First-principles data

Ba₂GeS₄ [No. 62], (101) surface plane, terminated by 2 S, with Ba, S and Ge beneath, from the bulk band edges by r2SCAN+rVV10 -> conduction band minimum below the vacuum level 2.4 eV